First-principles data

Formula & Symmetry & System & Functional & Remark & Result \\
\hline
β-beryllia & - & lithium replacing beryllium & r2SCAN with HSE06 band edges & further charges may be stable & emission linewidth at 300 K for electron capture by the 0 charge state 0.95 eV \\
Li$_2$SrGeS$_4$ & I-42m & fluorine replacing sulfur & r2SCAN with HSE06 band edges & - & emission FWHM at 300 K for hole capture in charge state -1 0.54 eV \\
Ba$_2$NiTeO$_6$ (01-12) surface & R-3m & terminated by Ba over O, from the bulk band edges & r2SCAN+U & - & electron affinity 1.35 eV \\
Mg$_3$ZnO$_4$ & Pmmm & magnesium monovacancy, site 1a at 0 0 0, in the growth that favours it most & r2SCAN with HSE06 band edges & further charges may be stable & formation energy with the Fermi level at midgap 0.65 eV \\
quartz (silicon dioxide) & P3$_2$21 & pair made of zirconium replacing silicon and magnesium replacing silicon & PBE0 & Mg_Si–Zr_Si(0) has rearranged away from the named sites; the host may rearrange around Mg_Si–Zr_Si(0); the host may rearrange around Mg_Si(0) & E$_{bind}$ (Mg$_\text{Si}^{×}$ + Zr$_\text{Si}^{×}$ ⇌ (Mg$_\text{Si}$–Zr$_\text{Si}$)$^{×}$, energy cost of separating the pair) 2.07 eV \\
gamma-silicon nitride (111) surface & - & terminated by a half layer of Si over Si and 4 N & r²SCAN & - & directionally averaged tensile surface stress -3.9 N/m \\
hexagonal BaTiO3 & P63/mmc & Ti vacancy, site 4f at 1/3 2/3 0.65, in the growth that favours it most & r2SCAN with HSE06 band edges & The perfect crystal gains by a distortion that a defect or a carrier set off in another calculation, so it is probably unstable at 0 K, and these numbers are for the undistorted form & energy of formation for net charge +2 with the electron chemical potential at the VBM 2.91 eV; energy of formation for net charge +1 with the electron chemical potential at the VBM 3.27 eV; energy of formation for net charge 0 with the electron chemical potential at the VBM 4.06 eV; energy of formation for net charge -1 with the electron chemical potential at the VBM 5.21 eV; energy of formation for net charge -2 with the electron chemical potential at the VBM 6.11 eV; energy of formation for net charge -4 with the electron chemical potential at the VBM 7.96 eV \\
Sr$_3$P$_6$O$_6$N$_8$ & P-3 & manganese replacing strontium, site 2d at 1/3 2/3 0.12 & r2SCAN with HSE06 band edges & further charges may be stable & (0/-2) transition level above the valence band 4.57 eV; (0/-2) transition level below the conduction band 1.44 eV; (-2/-3) triple acceptor level above the valence band 5.03 eV; (-2/-3) triple acceptor level below the conduction band 0.98 eV \\
In$_6$MoO$_{12}$ (0001) surface & R-3 & terminated by 3 O over 3 O and 3 In, from the bulk band edges & HSE & - & electron affinity 4.33 eV \\
NaAuS$_4$O$_{14}$ (010) surface & P2$_1$/c & terminated by O over O, S and 2 O, from the bulk band edges & HSE & - & electron affinity 6.65 eV \\
LaCeBr$_4$ (10-1) surface & P2/m & terminated by a half layer of Br over a half layer of Ce, a half layer of Br and LaBr$_2$ & r2SCAN+rVV10 & - & electron work function 3.84 eV \\
Rb$_4$Mg$_3$H$_{10}$ (110) surface & Cmce & terminated by H over Mg, from the bulk band edges & r²SCAN & - & ionization potential (IP) 4.55 eV \\
In0.5Rh1.5O3 & R-3c & random alloy & HSE & - & computed E$_g$ (with SOC) 2.65 eV \\
Mg$_4$Te$_3$S (100) surface & Pmn2$_1$ & terminated by Mg$_2$TeS over Mg, from the bulk band edges & r2SCAN+rVV10 & - & electron affinity 2.94 eV \\
Ca3AlP3 & Pnma & Si on Al's site & DD-RSH-CAM & further charges may be stable & (+1/0) donor level above the valence band 1.59 eV; (+1/0) donor level below the conduction band 0.15 eV \\
ZrCuSn2 & P4/nmm & (101) surface, ending in Sn over CuSn & r²SCAN & - & directionally averaged tensile surface stress 1.9 N/m \\